| compound | space group | functional | K$_0$ [GPa] |
|---|---|---|---|
| tetragonal ordered In$_{0.2}$Al$_{0.8}$P | I$\bar{4}$ | r2SCAN+rVV10 | 87 |
| rhombohedral Li$_2$Ta$_2$TeO$_9$ | R3c | r²SCAN | 170 |
| orthorhombic TlCdAsSe$_3$ | Pmn2$_1$ | r²SCAN | 18 |
| PbCuGe₂O₆ | P2₁/c | r2SCAN+U | 109 |
| cubic LaAcAl$_2$O$_6$ | Fm$\bar{3}$m | r²SCAN | 207 |
| triclinic Ga$_6$GeAs$_4$TeSe$_4$ | P1 | r²SCAN | 48 |
| monoclinic Bi$_8$SiF$_6$ | C2/c | r²SCAN | 22 |
| monoclinic La$_4$Nd$_2$O$_9$ | C2/m | r²SCAN | 119 |
| orthorhombic Zn$_2$In$_2$RhVO$_9$ | Cmcm | r²SCAN | 183 |
| rhombohedral GaAlGe$_4$As$_2$ | R3m | r2SCAN+rVV10 | 74 |
| monoclinic Ba$_2$BiAlTe$_3$Se$_2$ | P2$_1$/c | r²SCAN | 26 |
| tetragonal Pd$_3$Pt$_2$GaI$_2$ | I$\bar{4}$m2 | r²SCAN | 29 |
| HfB | I41/amd | r²SCAN | 203 |
| trigonal ordered Ga$_{0.25}$Al$_{0.75}$N | P3m1 | r2SCAN+rVV10 | 210 |
| tetragonal YWO$_3$N | P4$_1$ | r²SCAN | 141 |
| triclinic Rb$_6$MnInO$_6$ | P$\bar{1}$ | r2SCAN+U | 34 |
| Cu(CO)(BF₄) | R3m | r2SCAN+U+rVV10 | 12 |
| tetragonal Os$_2$TiAl | P4/mmm | r²SCAN | 260 |
| monoclinic NaLiMgSiS$_4$ | Pc | r2SCAN+rVV10 | 39 |
| monoclinic AlSiO$_2$N | Cc | r²SCAN | 119 |
| tetragonal ZnAl$_2$GeSb$_4$ | I$\bar{4}$ | r2SCAN+rVV10 | 56 |
| RbGeH3 | R3m | r2SCAN+rVV10 | 13 |
| tetragonal LiCuIn$_2$Te$_4$ | I$\bar{4}$ | r2SCAN+rVV10 | 38 |
| monoclinic RuAs$_4$ | C2/c | r2SCAN+rVV10 | 120 |
| triclinic Sn$_7$Te$_3$S$_{10}$Cl$_8$ | P1 | r2SCAN+rVV10 | 18 |
| SrGaP | Pnma | r²SCAN | 36 |
| monoclinic LaAsO | C2/m | r²SCAN | 81 |
| anti-CdCl2-type yttrium hypocarbide | - | r2SCAN+D4 | 66 |
| tetragonal Ca$_3$Mg$_6$SnGeSi$_3$ | P4mm | r²SCAN | 52 |
| triclinic C$_{29}$H$_4$ | P$\bar{1}$ | r2SCAN+rVV10 | 145 |
| CsLaIn4I8 | P1 | r2SCAN+rVV10 | 14 |
| cubic Sc$_3$S$_4$ | Pm$\bar{3}$m | r²SCAN | 97 |